Calculated properties

| Crystal | System | Method | Remark | Result |
|---|---|---|---|---|
| the gas-phase protolysis Pt(CH3)2CpI + HI → Pt(CH3)CpI2 + CH4 | - | PW6B95-D3(BJ)//ωB97X-D3(BJ) | the same calculation in ωB97M-V missed its lab check on transition metals' reaction enthalpies | enthalpy change from reactants to products at 298 K -106.8 kJ/mol |
| H_i in the interfacial region of GeO2 on Ge(001) | host a-GeO2, depth from interface 2: 0.3 Å, bonded neighbors: 1 O at q = +1, 1 Ge at q = -1 | HSE06 | one site in one model; a metastable level; its rebonding leaves an atom further out short of a bond; this method missed its lab check | energy level above the valence band of germanium for a vertical change of charge state from 0 to -1 0.73 eV; E_relax after vertical transition (0 → -1) 0.37 eV; 1D configuration coordinate offset ΔQ, charge states 0/-1 6.3 amu^½ Å |